DFT results

Within SevenNet-l3i5 (machine-learned potential), Cu2PSe4 (I-42m) is found to have a stiffness matrix element C44 of 16.25 GPa, a Poisson's ratio (Voigt–Reuss–Hill average) of 0.351, a speed of sound (longitudinal, polycrystalline) of 3.239 km s⁻¹, a transverse acoustic velocity v$_T$ in polycrystalline form of 1.553 km s⁻¹ and a Debye temperature from elastic wave velocities of 181.0 K.

Within MACE-MPA-0 (machine-learned potential), RhIn$_2$ (No. 140) is found to have a stiffness matrix element C44 of 39.07 GPa, a Poisson's ratio (Voigt–Reuss–Hill average) of 0.264, a speed of sound (longitudinal, polycrystalline) of 3.760 km s⁻¹, a transverse acoustic velocity v$_T$ in polycrystalline form of 2.128 km s⁻¹ and a Debye temperature from elastic wave velocities of 256.6 K.

Within MACE-MPA-0 (machine-learned potential), CoCu8 (I4/mmm) is found to have a stiffness matrix element C44 of 86.20 GPa, a Poisson's ratio (Voigt–Reuss–Hill average) of 0.332, a speed of sound (longitudinal, polycrystalline) of 4.793 km s⁻¹, a transverse acoustic velocity v$_T$ in polycrystalline form of 2.404 km s⁻¹ and a Debye temperature from elastic wave velocities of 351.4 K.

Within HISS, Rb$_2$In$_2$PbSn (No. 99) is found to have a stiffness matrix element C44 of 5.64 GPa, a Poisson's ratio (Voigt–Reuss–Hill average) of 0.289, a speed of sound (longitudinal, polycrystalline) of 2.316 km s⁻¹, a transverse acoustic velocity v$_T$ in polycrystalline form of 1.261 km s⁻¹ and a Debye temperature from elastic wave velocities of 126.2 K.

Within PET-OMat-S (machine-learned potential), Y$_5$Co$_4$Cu (No. 123) is found to have a stiffness matrix element C44 of 33.46 GPa, a Poisson's ratio (Voigt–Reuss–Hill average) of 0.300, a speed of sound (longitudinal, polycrystalline) of 4.542 km s⁻¹, a transverse acoustic velocity v$_T$ in polycrystalline form of 2.426 km s⁻¹ and a Debye temperature from elastic wave velocities of 301.3 K.

Within PET-MAD-S 1.6 (machine-learned potential), Ti$_2$NbB$_2$ (No. 127) is found to have a stiffness matrix element C44 of 112.3 GPa, a Poisson's ratio (Voigt–Reuss–Hill average) of 0.280, a speed of sound (longitudinal, polycrystalline) of 7.168 km s⁻¹, a transverse acoustic velocity v$_T$ in polycrystalline form of 3.961 km s⁻¹ and a Debye temperature from elastic wave velocities of 572.4 K.

Within MACE-MPA-0 (machine-learned potential), CsInS$_2$ (No. 119) is found to have a stiffness matrix element C44 of 15.33 GPa, a Poisson's ratio (Voigt–Reuss–Hill average) of 0.268, a speed of sound (longitudinal, polycrystalline) of 3.320 km s⁻¹, a transverse acoustic velocity v$_T$ in polycrystalline form of 1.870 km s⁻¹ and a Debye temperature from elastic wave velocities of 197.4 K.

TiZn$_2$Sb (No. 119) was studied in MACE-MPA-0 (machine-learned potential), where its stiffness matrix element C44 equals 57.14 GPa, its Poisson's ratio (Voigt–Reuss–Hill average) equals 0.260, its speed of sound (longitudinal, polycrystalline) equals 4.979 km s⁻¹, its transverse acoustic velocity v$_T$ in polycrystalline form equals 2.837 km s⁻¹ and its Debye temperature from elastic wave velocities equals 365.3 K.

Within SevenNet-l3i5 (machine-learned potential), AgTlGeBr$_6$ (No. 149) is found to have a stiffness matrix element C44 of 4.87 GPa, a Poisson's ratio (Voigt–Reuss–Hill average) of 0.392, a speed of sound (longitudinal, polycrystalline) of 1.950 km s⁻¹, a transverse acoustic velocity v$_T$ in polycrystalline form of 0.823 km s⁻¹ and a Debye temperature from elastic wave velocities of 85.17 K.

Within GGA-PBEsol, CdGaSbTe (R3m) is found to have a stiffness matrix element C44 of 18.53 GPa, a Poisson's ratio (Voigt–Reuss–Hill average) of 0.296, a speed of sound (longitudinal, polycrystalline) of 3.585 km s⁻¹, a transverse acoustic velocity v$_T$ in polycrystalline form of 1.928 km s⁻¹ and a Debye temperature from elastic wave velocities of 203.5 K.

Ga$_5$NP$_4$ (No. 82) was studied in PET-OMAD-S (machine-learned potential), where its stiffness matrix element C44 equals 69.22 GPa, its Poisson's ratio (Voigt–Reuss–Hill average) equals 0.260, its H$_V$ (empirical estimate) equals 8.006 GPa, its speed of sound (longitudinal, polycrystalline) equals 6.022 km s⁻¹, its transverse acoustic velocity v$_T$ in polycrystalline form equals 3.432 km s⁻¹ and its Debye temperature from elastic wave velocities equals 433.8 K.

Within r²SCAN, chalcopyrite MgSiAs2 (I-42d) is found to have a stiffness matrix element C44 of 47.84 GPa, a Poisson's ratio (Voigt–Reuss–Hill average) of 0.289, a speed of sound (longitudinal, polycrystalline) of 5.530 km s⁻¹, a transverse acoustic velocity v$_T$ in polycrystalline form of 3.013 km s⁻¹ and a Debye temperature from elastic wave velocities of 350.0 K.

SrAg$_2$S$_2$ (No. 141) was studied in PET-OMAD-S (machine-learned potential), where its stiffness matrix element C44 equals 9.08 GPa, its Poisson's ratio (Voigt–Reuss–Hill average) equals 0.334, its speed of sound (longitudinal, polycrystalline) equals 3.407 km s⁻¹, its transverse acoustic velocity v$_T$ in polycrystalline form equals 1.703 km s⁻¹ and its Debye temperature from elastic wave velocities equals 200.5 K.

BaNiZn (No. 194) was studied in MACE-MPA-0 (machine-learned potential), where its stiffness matrix element C44 equals 20.32 GPa, its Poisson's ratio (Voigt–Reuss–Hill average) equals 0.309, its speed of sound (longitudinal, polycrystalline) equals 3.170 km s⁻¹, its transverse acoustic velocity v$_T$ in polycrystalline form equals 1.667 km s⁻¹ and its Debye temperature from elastic wave velocities equals 189.0 K.

Within PET-OMat-S (machine-learned potential), YAu$_5$ (No. 189) is found to have a stiffness matrix element C44 of 7.21 GPa, a Poisson's ratio (Voigt–Reuss–Hill average) of 0.434, a speed of sound (longitudinal, polycrystalline) of 2.863 km s⁻¹, a transverse acoustic velocity v$_T$ in polycrystalline form of 0.974 km s⁻¹ and a Debye temperature from elastic wave velocities of 122.6 K.

AgAcPb2Se4 (I4/mmm) was studied in SevenNet-l3i5 (machine-learned potential), where its stiffness matrix element C44 equals 12.49 GPa, its Poisson's ratio (Voigt–Reuss–Hill average) equals 0.308, its speed of sound (longitudinal, polycrystalline) equals 2.960 km s⁻¹, its transverse acoustic velocity v$_T$ in polycrystalline form equals 1.560 km s⁻¹ and its Debye temperature from elastic wave velocities equals 168.4 K.

Within PET-MAD-S 1.6 (machine-learned potential), NbCuRhAl (No. 99) is found to have a stiffness matrix element C44 of 97.27 GPa, a Poisson's ratio (Voigt–Reuss–Hill average) of 0.303, a speed of sound (longitudinal, polycrystalline) of 5.669 km s⁻¹, a transverse acoustic velocity v$_T$ in polycrystalline form of 3.013 km s⁻¹ and a Debye temperature from elastic wave velocities of 413.4 K.

Within MACE-MPA-0 (machine-learned potential), Zr$_4$In$_2$BO (No. 164) is found to have a stiffness matrix element C44 of 58.82 GPa, a Poisson's ratio (Voigt–Reuss–Hill average) of 0.334, a speed of sound (longitudinal, polycrystalline) of 5.029 km s⁻¹, a transverse acoustic velocity v$_T$ in polycrystalline form of 2.508 km s⁻¹ and a Debye temperature from elastic wave velocities of 317.2 K.

Within GGA-PBEsol, Li2AgSn (F-43m) is found to have a stiffness matrix element C44 of 50.32 GPa and a Poisson's ratio (Voigt–Reuss–Hill average) of 0.287.

TiHfCAs (No. 186) was studied in PET-MAD-S 1.6 (machine-learned potential), where its stiffness matrix element C44 equals 157.1 GPa, its Poisson's ratio (Voigt–Reuss–Hill average) equals 0.183, its speed of sound (longitudinal, polycrystalline) equals 6.068 km s⁻¹, its transverse acoustic velocity v$_T$ in polycrystalline form equals 3.780 km s⁻¹ and its Debye temperature from elastic wave velocities equals 508.2 K.

Within PET-OMat-S (machine-learned potential), Ni$_2$Ir (No. 187) is found to have a stiffness matrix element C44 of 67.86 GPa, a Poisson's ratio (Voigt–Reuss–Hill average) of 0.330, a speed of sound (longitudinal, polycrystalline) of 5.055 km s⁻¹, a transverse acoustic velocity v$_T$ in polycrystalline form of 2.549 km s⁻¹ and a Debye temperature from elastic wave velocities of 367.6 K.

LaPtBiO$_6$ (No. 149) was studied in MACE-MPA-0 (machine-learned potential), where its stiffness matrix element C44 equals 40.56 GPa, its Poisson's ratio (Voigt–Reuss–Hill average) equals 0.357, its speed of sound (longitudinal, polycrystalline) equals 4.575 km s⁻¹, its transverse acoustic velocity v$_T$ in polycrystalline form equals 2.159 km s⁻¹ and its Debye temperature from elastic wave velocities equals 293.3 K.

MgB$_2$SiO$_6$ (No. 148) was studied in PET-MAD-S 1.6 (machine-learned potential), where its stiffness matrix element C44 equals 78.33 GPa, its Poisson's ratio (Voigt–Reuss–Hill average) equals 0.217, its speed of sound (longitudinal, polycrystalline) equals 9.777 km s⁻¹, its transverse acoustic velocity v$_T$ in polycrystalline form equals 5.880 km s⁻¹ and its Debye temperature from elastic wave velocities equals 960.0 K.

Ga$_3$Al$_4$P$_6$As (No. 160) was studied in PET-MAD-S 1.6 (machine-learned potential), where its stiffness matrix element C44 equals 41.15 GPa, its Poisson's ratio (Voigt–Reuss–Hill average) equals 0.249, its H$_V$ (empirical estimate) equals 7.044 GPa, its speed of sound (longitudinal, polycrystalline) equals 6.501 km s⁻¹, its transverse acoustic velocity v$_T$ in polycrystalline form equals 3.757 km s⁻¹ and its Debye temperature from elastic wave velocities equals 452.0 K.